Computed values

PET-OMAD-S (machine-learned potential) run on Ga4Al4NP7 (Cm) (remark: without LO-TO splitting) finished: highest Γ-point phonon frequency = 576 1/cm
MACE-MPA-0 (machine-learned potential) run on As2FeAlO6 (C2/m) (remark: without LO-TO splitting) finished: highest Γ-point phonon frequency = 778 1/cm
DFT (PBE) run on tetragonal Ni₃Os (I4/mmm) (remark: without LO-TO splitting) finished: highest Γ-point phonon frequency = 266 1/cm
DFT (PBEsol) run on CuPt-type In₀.₅Ga₀.₅As (remark: without LO-TO splitting) finished: highest Γ-point phonon frequency = 245 1/cm
PET-OMat-S (machine-learned potential) run on LaPb2TaO6 (Pmm2) (remark: without LO-TO splitting) finished: highest Γ-point phonon frequency = 816 1/cm
PET-OMAD-S (machine-learned potential) run on trigonal Al₂CuPt (P3̄m1) (remark: without LO-TO splitting) finished: highest Γ-point phonon frequency = 269 1/cm
PET-MAD-S 1.6 (machine-learned potential) run on Ca3PF3 (Pm-3m) (remark: without LO-TO splitting) finished: highest Γ-point phonon frequency = 410 1/cm
SevenNet-l3i5 (machine-learned potential) run on tetragonal CrN₅V₄ (I4/m) (remark: without LO-TO splitting) finished: highest Γ-point phonon frequency = 687 1/cm